AlPt4Sr2Si3 (#21) by DFT (PBEsol) → D(E) averaged from about 0.4 eV below to about 0.4 eV above E_F 0.543 states/eV per atom
CuAu2Pd5 (#139), substitutional platinum impurity at the palladium site (next to 4 Au and 8 Pd), 1/20 substitution by DFT (r2SCAN) → substitutional energy 0.1 eV
CaMnCl4 (P2/m), sheet, 2 layers by DFT (r2SCAN) → maximum site-projected spin moment 4.581 μ_B
In2Te5 (#12) by r²SCAN+D3(BJ) (remark: doubtful) → harmonic mean of the directional hole effective masses 0.305 m₀